Formula, Symmetry, Theory, G [GPa], E [GPa]
Na2PdH4, P4/mmm, r2SCAN+rVV10, 17, 42